DFT results

Formula & Space group & Functional & Remark & Mixing energy relative to LaCO and LaCS in the C2/m structure [meV atom⁻¹] \\
\hline
La$_{4}$C$_{4}$SO$_{3}$ & Cm & r2SCAN+D3(BJ) & doubtful: it includes the strain energy of another functional's geometry & 97.75 \\